Computed values

intermetallic Li4BaPb8 in I4/mmm; r2SCAN; D_calc 8.49 g/cm³; energy relative to competing phases 25 meV atom⁻¹; energy of cohesion 2.70 eV per atom; N(E_F) 0.32 per eV per atom
CdMnAl4S8 (cadmium manganese aluminum sulfide) in P-4; r2SCAN+rVV10; D_calc 2.88 g/cm³; energy relative to competing phases 12 meV atom⁻¹; energy of cohesion 4.36 eV per atom
Sr2Cu3O5 (strontium copper oxide) in Immm; r2SCAN+U; D_calc 5.97 g/cm³; energy relative to competing phases 34 meV atom⁻¹
Cu6As4S9 in P1; r2SCAN+rVV10; D_calc 4.53 g/cm³; energy relative to competing phases 30 meV atom⁻¹; energy of cohesion 3.68 eV per atom; vs lab value: density = 4.46 g/cm³ (sinnerite, synthetic, calculated from cell, X-ray cell)
intermetallic Fe5Pt3 in P4/mmm; r2SCAN; D_calc 13.27 g/cm³; energy relative to competing phases 42 meV atom⁻¹; energy of cohesion 5.28 eV per atom; N(E_F) 0.81 per eV per atom
ErV3Co3Sn6 in P6mm; r2SCAN; D_calc 8.80 g/cm³; energy relative to competing phases 64 meV atom⁻¹; N(E_F) 0.41 per eV per atom
intermetallic MgHfIr2 in Fm-3m; r2SCAN; D_calc 15.25 g/cm³; energy relative to competing phases -87 meV atom⁻¹; energy of cohesion 6.49 eV per atom; N(E_F) 0.05 per eV per atom
Bi2MgSe4 (bismuth magnesium selenide) in R-3m; r2SCAN+rVV10; D_calc 6.74 g/cm³; energy relative to competing phases 12 meV atom⁻¹; energy of cohesion 3.25 eV per atom
TlHClF in Ima2; optB86b-vdW; D_calc 5.21 g/cm³; energy relative to competing phases 22 meV atom⁻¹
Mg3ZnTe4 (magnesium zinc telluride) in P-43m; r2SCAN+rVV10; D_calc 4.20 g/cm³; energy relative to competing phases 15 meV atom⁻¹; energy of cohesion 3.03 eV per atom
ZrAsH in P-6m2; r2SCAN; D_calc 6.65 g/cm³; energy relative to competing phases -182 meV atom⁻¹; energy of cohesion 4.70 eV per atom
Mn2VO5 (manganese vanadium oxide) in C2/c; r2SCAN+U; D_calc 4.06 g/cm³; energy relative to competing phases 35 meV atom⁻¹
intermetallic Fe2VAl in Fm-3m; r2SCAN; D_calc 6.96 g/cm³; energy relative to competing phases -43 meV atom⁻¹; energy of cohesion 4.66 eV per atom
Ca2FePdO6 (calcium iron palladium oxide) in P2_1/c; r2SCAN+U; D_calc 5.03 g/cm³; energy relative to competing phases 42 meV atom⁻¹; N(E_F) 0.52 per eV per atom
intermetallic Na5Bi2 in Ibam; r2SCAN; D_calc 4.18 g/cm³; energy relative to competing phases 57 meV atom⁻¹; energy of cohesion 1.86 eV per atom; N(E_F) 0.56 per eV per atom
Cu2HgO4 (copper mercury oxide) in P2_1/c; r2SCAN; D_calc 7.27 g/cm³; energy relative to competing phases 69 meV atom⁻¹; energy of cohesion 3.30 eV per atom